Computed values

| formula | symmetry | case | functional | remark | result |
|---|---|---|---|---|---|
| CuAlSiSe4 | I-4 | - | PET-OMat-S (machine-learned potential) | - | cell volume per atom 23.3 Å³ per atom |
| Ca2Rh3Cu2B4 | Fmmm | - | SevenNet-0 (machine-learned potential) | - | lowest optical phonon frequency at Γ (imaginary shown as negative) 71.97 cm^-1 |
| Ba3SeO6 | R-3 | - | mTASK | doubtful | direction-averaged hole mass mh (harmonic mean) 2.941 m_e |
| MoSiGe | P3212 | at 9 GPa | DFT-HSE06 | - | theoretical smallest valence-to-conduction band gap at the same k-point 1.018 eV |
| Hg3SeTe2 | I-4m2 | - | HISS+SOC | - | cell volume per atom 32.3 Å³ per atom |
| Sr2RhGaN | P4/mmm | - | DFT-PBEsol | without LO-TO splitting | highest optical phonon frequency at Γ 755 cm^-1 |
| Ag6Al | C2/m | - | MACE-MPA-0 (machine-learned potential) | - | ΔHf -0.04 eV atom⁻¹ |
| MgSn3S2Se2 | R3m | - | DFT-PBEsol | - | cell volume per atom 23.7 Å³ per atom |
| Sb3O4I | P4/mmm | - | DFT-r2SCAN | - | ΔHf -1.08 eV atom⁻¹ |
| Sn2GeSi | Pmm2 | -0.75% uniaxial strain along [010] | DFT-r2SCAN | - | average DOS within approximately ±0.2 eV of the Fermi level 0.036 states/eV per atom; strain energy 0.538 meV atom⁻¹; stress along the uniaxial loading direction (positive for tension) -0.734 GPa |
| BeZnI3Br | P1 | - | rVV10 | - | ΔHf -0.93 eV atom⁻¹ |
| MgHg3O4 | Cmmm | - | DFT (LDA) | - | average DOS within approximately ±0.4 eV of the Fermi level 0.146 states/eV per atom |
| Be2Sn2PAs3 | C2 | - | DFT-r2SCAN | - | ΔHf -0.27 eV atom⁻¹ |
| InGaAl4N6 | Cm | - | HSEsol+SOC | - | theoretical smallest valence-to-conduction band gap at the same k-point 3.582 eV |
| Cd3ZnO4 | Cmmm | - | MACE-MPA-0 (machine-learned potential) | - | cell volume per atom 12.8 Å³ per atom |
| MgCu4P2 | P42/mnm | -2.4% biaxial strain in the (001) plane | SevenNet-0 (machine-learned potential) | without LO-TO splitting | highest optical phonon frequency at Γ 361 cm^-1 |